Relaxed structures from a DFT study of a regular Si-O bond near the interface of SiO2 on Si(001)

They can include metastable forms and reference structures, such as a clean host or a free molecule. Learned potentials proposed many of the starting structures, and made any amorphous part.

A reaction's end (H9NO86Si166), relaxed in HSE06:
262
Lattice="12.1738 0 0 0 12.1738 0 -0.3008 0.1299 29.8115" pbc="T T T"
O 0.974 8.328 0.038
O 5.977 6.076 0.134
Si 9.374 11.259 0.138
O 3.818 1.369 0.263
Si 2.466 8.955 0.432
O 10.432 10.107 0.518
Si 2.266 0.915 0.571
Si 5.296 1.906 0.735
Si 4.488 5.553 0.654
Si 7.465 6.623 0.69
Si 11.732 7.682 0.659
Si 7.13 10.569 0.657
Si 11.907 3.908 0.771
Si 9.563 3.289 0.935
O 9.872 0.321 1.035
Si 2.324 10.979 1.715
Si 3.522 7.339 1.843
Si 6.118 0.069 1.959
Si 1.117 2.43 1.975
Si 12.103 5.872 2.009
Si 7.208 8.591 1.955
Si 10.914 9.433 1.951
Si 4.824 3.735 2.085
Si 8.415 4.975 2.061
Si 9.661 1.397 2.249
Si 0.519 10.414 3.193
Si 4.175 11.554 3.172
Si 2.921 3.14 3.332
Si 1.768 6.64 3.279
Si 5.327 8.009 3.257
Si 6.643 4.285 3.427
Si 10.249 5.558 3.408
Si 9.042 9.09 3.352
Si 7.806 0.685 3.462
Si 11.585 1.778 3.471
Si 3.545 1.219 4.576
Si 1.126 8.545 4.562
Si 4.751 9.798 4.649
Si 10.875 3.677 4.706
Si 2.364 4.915 4.737
Si 5.99 6.179 4.656
Si 8.441 10.956 4.689
Si 12.123 12.106 4.744
Si 7.202 2.483 4.805
Si 9.651 7.343 4.781
Si 1.779 0.608 6.03
Si 5.327 1.833 6.032
Si 11.521 7.97 6.034
Si 2.928 9.152 5.989
Si 6.592 10.365 6.026
Si 9.063 3.073 6.089
Si 0.518 4.304 6.057
Si 4.2 5.528 6.051
Si 7.796 6.734 6.072
Si 10.258 11.554 6.063
Si 9.663 1.228 7.405
Si 1.137 2.453 7.375
Si 4.77 3.675 7.39
Si 8.424 4.901 7.42
Si 12.095 6.132 7.399
Si 3.562 7.35 7.389
Si 7.199 8.556 7.42
Si 10.874 9.753 7.429
Si 2.353 10.963 7.389
Si 5.98 12.193 7.386
Si 7.815 0.637 8.737
Si 11.487 1.856 8.746
Si 2.949 3.076 8.744
Si 6.594 4.269 8.761
Si 10.263 5.52 8.753
Si 1.746 6.723 8.753
Si 5.382 7.935 8.774
Si 9.036 9.142 8.778
Si 0.524 10.393 8.763
Si 4.165 11.572 8.752
Si -0.084 0.052 10.117
Si 3.552 1.244 10.093
Si 7.223 2.456 10.114
Si 10.888 3.69 10.106
Si 2.361 4.895 10.113
Si 5.977 6.088 10.133
Si 9.627 7.301 10.136
Si 1.113 8.545 10.093
Si 4.775 9.764 10.117
Si 8.426 10.996 10.1
Si 5.382 1.843 11.443
Si 2.937 9.135 11.438
Si 1.734 0.661 11.479
Si 9.052 3.1 11.462
Si 0.555 4.272 11.47
Si 4.159 5.491 11.516
Si 7.804 6.673 11.505
Si 11.468 7.923 11.454
Si 6.6 10.396 11.457
Si 10.249 11.625 11.452
Si 9.669 1.295 12.815
Si 4.792 3.634 12.844
Si -0.05 6.097 12.803
Si 3.519 7.343 12.844
Si 7.172 8.546 12.776
Si 10.82 9.765 12.759
Si 2.319 10.959 12.759
Si 5.986 12.222 12.822
Si 1.173 2.481 12.89
Si 8.431 4.858 12.912
Si 8.974 9.197 14.101
Si 0.489 10.319 14.079
Si 4.127 11.552 14.117
Si 7.819 0.748 14.153
Si 11.48 1.901 14.207
Si 10.339 5.503 14.178
Si 1.725 6.686 14.234
Si 5.359 7.978 14.152
Si 3.036 3.009 14.281
Si 6.562 4.225 14.27
Si 9.691 7.397 15.413
Si 8.356 11.061 15.422
Si -0.111 12.148 15.407
Si 5.957 6.164 15.476
Si 1.043 8.534 15.539
Si 4.756 9.784 15.53
Si 3.58 1.095 15.616
Si 10.907 3.709 15.635
Si 2.495 4.891 15.592
Si 7.133 2.392 15.733
Si 7.916 6.599 16.643
Si 10.272 11.416 16.703
Si 1.767 0.091 16.793
Si 11.236 8.436 16.85
Si 2.82 9.339 16.805
Si 6.422 10.928 16.755
Si 8.863 3.56 16.877
Si 0.678 4.311 16.917
Si 5.527 1.046 16.983
Si 4.292 5.58 17.005
O 8.27 5.071 17.106
O 10.738 9.937 17.233
O 2.293 10.802 17.309
O 0.4 5.757 17.607
H 4.782 4.345 17.688
H 10.032 0.113 17.885
O 7.816 7.631 17.903
O 3.059 8.41 18.138
O 6.857 10.159 18.148
O 1.266 0.738 18.203
O 1.051 3.317 18.158
O 9.175 3.108 18.419
O 11.318 7.815 18.361
Si 4.122 7.292 18.662
Si 11.693 6.322 18.833
Si 6.998 8.685 18.807
Si 1.586 2.076 19.034
O 10.355 5.443 18.956
O 5.512 8.082 18.967
Si 4.619 1.346 19.199
O 3.195 2.167 19.235
H 0.458 10.511 19.53
Si 9.64 4.144 19.584
O 4.369 12.028 19.817
H 11.363 9.6 19.934
O 3.721 6.643 20.101
O 5.638 2.135 20.18
O 0.367 6.321 20.179
O 7.82 8.86 20.185
N -0.028 10.112 20.324
O 0.771 1.967 20.43
O 10.732 3.384 20.46
O 8.402 4.655 20.454
H 2.194 11.037 20.61
O 6.078 5.749 20.808
H 11.765 10.895 20.841
O 8.007 1.471 21.088
Si 3.515 11.416 21.077
O 10.596 0.856 21.164
Si 11.527 2.199 21.171
H 1.082 9.013 21.235
O 8.714 11.151 21.189
Si 4.684 6.357 21.378
Si 6.554 2.032 21.508
Si 7.258 4.934 21.535
Si 8.112 9.69 21.543
Si 0.513 6.983 21.646
Si 9.106 0.454 21.688
O 1.511 8.232 21.679
O 4.256 10.147 21.726
O 6.72 3.519 22.108
O 11.199 7.443 22.093
O 3.369 0.387 22.214
O 5.017 7.701 22.198
O 4.035 5.225 22.326
O 6.735 9.769 22.358
O 9.212 9.005 22.48
O 5.877 1.079 22.638
O 0.99 5.775 22.604
Si 5.232 9.241 22.615
O 11.772 2.684 22.69
O 7.749 5.816 22.798
Si 4.36 1.145 23.231
O 3.934 2.691 23.211
O 9.955 4.587 23.22
Si 10.345 8.167 23.235
O 9.043 0.591 23.299
Si 3.916 4.242 23.597
Si 11.025 3.549 23.835
Si 8.918 5.63 23.895
Si 1.155 5.356 24.142
O 9.642 7.043 24.168
O 11.273 9.088 24.2
O 4.983 9.408 24.214
O 2.501 4.511 24.311
O 11.317 0.249 24.468
Si 9.883 0.972 24.618
O 4.264 0.45 24.697
O -0.05 4.396 24.652
O 5.08 4.531 24.69
O 10.171 2.551 24.773
O 1.202 6.693 25.027
O 1.718 11.998 24.965
O 4.799 7.055 25.193
O 8.375 5.061 25.295
Si 5.434 8.509 25.487
O 7.058 8.506 25.637
Si 0.241 12.143 25.607
Si 11.189 9.345 25.808
Si 3.101 12.279 25.771
O 9.103 0.487 25.925
Si 4.957 5.612 25.887
O 9.603 9.412 26.093
O -0.227 10.718 26.255
Si 1.143 7.371 26.484
O 2.268 8.528 26.549
O 0.332 1.28 26.593
O 11.879 8.114 26.62
Si 8.092 9.269 26.629
O 2.921 1.393 26.743
O 3.307 11.012 26.747
Si 7.75 5.063 26.775
O 3.698 5.203 26.791
O 6.289 5.742 26.779
O 7.501 10.766 26.816
O 4.821 8.997 26.908
O 7.45 3.552 27.235
Si 8.313 12.108 27.2
Si 3.326 9.493 27.287
Si 1.569 1.911 27.478
O 1.751 3.532 27.641
O 1.402 6.189 27.58
O 7.296 1.035 27.781
Si 2.486 4.988 27.823
O 8.736 5.878 27.774
O 8.192 8.478 28.033
Si 7.29 2.506 28.442
O 9.342 11.733 28.387
Si 8.744 7.155 28.803
O 1.29 1.2 28.907
O 3.021 9.407 28.876
H -0.172 4.27 29.171
H 6.044 10.486 29.226
O 5.898 2.576 29.278
O 3.161 5.161 29.289
O 8.559 2.803 29.389
O 10.267 7.422 29.352

A reaction's end (H9NO86Si166), relaxed in HSE06:
262
Lattice="12.1738 0 0 0 12.1738 0 -0.3008 0.1299 29.8115" pbc="T T T"
O 0.968 8.323 0.034
O 5.987 6.074 0.133
Si 9.367 11.251 0.151
O 3.82 1.374 0.254
Si 2.464 8.944 0.424
O 10.432 10.104 0.523
Si 2.269 0.918 0.576
Si 5.299 1.91 0.727
Si 4.498 5.55 0.652
Si 7.471 6.619 0.703
Si 11.726 7.676 0.659
Si 7.127 10.563 0.67
Si 11.91 3.905 0.774
Si 9.564 3.289 0.934
O 9.87 0.322 1.032
Si 2.33 10.974 1.708
Si 3.523 7.333 1.839
Si 6.12 0.074 1.959
Si 1.121 2.43 1.982
Si 12.103 5.869 2.012
Si 7.211 8.586 1.966
Si 10.916 9.428 1.956
Si 4.828 3.734 2.087
Si 8.42 4.97 2.07
Si 9.662 1.397 2.249
Si 0.525 10.411 3.191
Si 4.178 11.554 3.171
Si 2.927 3.14 3.336
Si 1.771 6.639 3.279
Si 5.326 8.003 3.261
Si 6.645 4.282 3.434
Si 10.253 5.557 3.416
Si 9.046 9.09 3.36
Si 7.809 0.686 3.465
Si 11.585 1.778 3.475
Si 3.55 1.218 4.58
Si 1.133 8.545 4.564
Si 4.754 9.797 4.649
Si 10.879 3.678 4.714
Si 2.369 4.916 4.74
Si 5.993 6.176 4.663
Si 8.446 10.958 4.695
Si -0.044 12.105 4.745
Si 7.207 2.481 4.812
Si 9.656 7.343 4.788
Si 1.785 0.608 6.034
Si 5.332 1.831 6.039
Si 11.529 7.971 6.038
Si 2.933 9.154 5.992
Si 6.596 10.362 6.028
Si 9.066 3.076 6.099
Si 0.525 4.305 6.062
Si 4.202 5.527 6.058
Si 7.8 6.737 6.078
Si 10.265 11.556 6.067
Si 9.671 1.231 7.412
Si 1.146 2.454 7.38
Si 4.775 3.673 7.397
Si 8.427 4.907 7.431
Si -0.07 6.135 7.404
Si 3.567 7.353 7.393
Si 7.205 8.559 7.428
Si 10.884 9.755 7.434
Si 2.36 10.965 7.396
Si 5.983 12.187 7.39
Si 7.82 0.633 8.735
Si 11.499 1.859 8.754
Si 2.956 3.075 8.755
Si 6.593 4.28 8.771
Si 10.273 5.523 8.758
Si 1.753 6.728 8.759
Si 5.385 7.941 8.781
Si 9.048 9.143 8.783
Si 0.533 10.394 8.772
Si 4.172 11.57 8.763
Si -0.075 0.054 10.127
Si 3.558 1.241 10.107
Si 7.229 2.456 10.104
Si 10.902 3.694 10.111
Si 2.372 4.902 10.117
Si 9.642 7.304 10.143
Si 1.121 8.548 10.105
Si 4.784 9.765 10.133
Si 8.442 11 10.104
Si 5.976 6.103 10.15
Si 5.39 1.864 11.444
Si 9.059 3.087 11.447
Si 1.74 0.655 11.498
Si 0.572 4.287 11.477
Si 4.147 5.517 11.54
Si 7.817 6.676 11.506
Si 11.481 7.925 11.471
Si 2.942 9.139 11.458
Si 6.622 10.393 11.459
Si 10.264 11.621 11.467
Si 6.012 0.064 12.8
Si 9.683 1.299 12.82
Si -0.058 6.093 12.824
Si 7.216 8.553 12.786
Si 10.81 9.756 12.781
Si 2.315 10.95 12.791
Si 1.185 2.49 12.89
Si 4.794 3.658 12.851
Si 8.443 4.84 12.884
Si 3.493 7.364 12.897
Si 5.393 7.978 14.134
Si 0.469 10.314 14.117
Si 4.158 11.58 14.09
Si 7.835 0.738 14.156
Si 11.499 1.917 14.211
Si 10.302 5.528 14.162
Si 9.02 9.117 14.16
Si 3.036 3.042 14.288
Si 6.583 4.236 14.252
Si 1.674 6.721 14.309
Si 8.414 11.045 15.409
Si -0.078 12.167 15.411
Si 6.062 6.194 15.467
Si 9.987 7.432 15.473
Si 4.862 9.829 15.473
Si 3.633 1.127 15.592
Si 10.931 3.741 15.616
Si 2.509 4.926 15.623
Si 7.155 2.406 15.719
Si 1.031 8.597 15.66
Si 8.106 6.631 16.536
Si 2.957 9.39 16.731
Si 10.27 11.551 16.718
Si 1.834 0.134 16.755
Si 6.494 10.943 16.755
Si 8.893 3.569 16.851
Si 0.669 4.379 16.942
Si 5.56 1.053 16.992
Si 4.374 5.577 16.963
O 8.356 5.098 17.094
O 2.414 10.856 17.296
O 10.679 10.14 17.462
O 0.322 5.842 17.637
Si 11.846 9.03 17.59
H 4.834 4.341 17.663
H 9.974 0.394 17.764
O 7.991 7.66 17.842
O 1.305 0.803 18.149
O 3.258 8.476 18.076
O 6.884 10.134 18.148
O 1.032 3.405 18.218
H 9.968 7.724 18.251
O 9.143 3.058 18.396
Si 4.23 7.28 18.599
N 10.916 7.833 18.629
H 1.316 10.07 18.707
Si 7.103 8.65 18.758
Si 11.643 6.234 18.927
O 0.611 9.438 18.881
Si 1.588 2.119 19.028
O 5.663 7.967 18.951
O 10.362 5.319 19.082
Si 4.604 1.347 19.2
O 3.199 2.208 19.247
H 10.816 8.318 19.525
Si 9.581 4.013 19.621
O 4.295 12.03 19.815
O 3.747 6.67 20.039
O 7.942 8.799 20.14
O 5.643 2.089 20.201
O 0.414 6.375 20.197
O 0.763 1.945 20.417
O 10.651 3.25 20.51
O 8.338 4.562 20.455
H 2.118 11.018 20.621
O 6.041 5.685 20.84
O 8.015 1.445 21.135
O 8.695 11.117 21.13
Si 3.459 11.401 21.07
O 10.613 0.765 21.209
Si 11.53 2.11 21.196
H 1.944 8.613 21.23
Si 4.645 6.33 21.35
Si 6.548 1.988 21.536
Si 8.11 9.661 21.5
Si 7.226 4.878 21.56
Si 9.108 0.389 21.692
Si 0.536 6.952 21.703
O 4.165 10.085 21.687
O 1.791 7.937 21.892
O 11.305 7.703 21.997
O 3.332 0.339 22.234
O 6.695 3.472 22.159
O 4.989 7.665 22.183
O 6.681 9.744 22.218
O 3.925 5.212 22.269
O 9.165 9.008 22.515
O 5.846 1.033 22.649
Si 5.199 9.213 22.562
O 11.792 2.624 22.707
O 0.717 5.689 22.673
O 7.77 5.786 22.784
Si 4.327 1.124 23.23
O 3.896 2.67 23.171
O 9.971 4.536 23.188
Si 10.375 8.226 23.211
O 9.016 0.449 23.306
Si 3.845 4.225 23.546
Si 10.997 3.472 23.836
Si 8.962 5.608 23.86
O 9.756 6.996 24.06
Si 1.052 5.28 24.194
O 11.267 9.124 24.221
O 5.004 9.406 24.165
O 2.426 4.47 24.261
O 11.301 0.226 24.486
Si 9.842 0.897 24.611
O 5.015 4.537 24.624
O 4.234 0.449 24.704
O 10.077 2.488 24.717
O -0.109 4.285 24.735
O 1.692 11.99 24.98
O 1.138 6.629 25.053
O 4.792 7.057 25.151
O 8.427 5.091 25.283
Si 5.43 8.507 25.45
O 7.052 8.5 25.621
Si 0.22 12.141 25.632
Si 4.934 5.607 25.836
Si 11.172 9.352 25.836
Si 3.077 12.272 25.782
O 9.078 0.437 25.931
O 9.583 9.397 26.1
O -0.248 10.722 26.297
Si 1.122 7.356 26.493
O 2.254 8.509 26.512
O 0.315 1.288 26.603
O 11.864 8.111 26.629
Si 8.07 9.258 26.637
Si 7.755 5.059 26.748
O 3.675 5.213 26.749
O 6.281 5.709 26.706
O 3.285 10.999 26.746
O 2.905 1.387 26.752
O 7.469 10.748 26.835
O 4.804 8.992 26.865
O 7.465 3.545 27.209
Si 8.288 12.088 27.217
Si 3.31 9.473 27.266
Si 1.557 1.915 27.487
O 1.751 3.537 27.635
O 1.402 6.193 27.601
O 7.288 1.035 27.784
Si 2.493 4.989 27.818
O 8.712 5.878 27.769
O 8.168 8.464 28.036
Si 7.292 2.513 28.434
O 9.325 11.714 28.394
Si 8.735 7.147 28.81
O 1.281 1.209 28.916
O 3.009 9.37 28.853
H -0.168 4.269 29.175
H 6.044 10.48 29.236
O 5.898 2.589 29.267
O 3.192 5.154 29.268
O 10.262 7.419 29.345
O 8.558 2.815 29.381
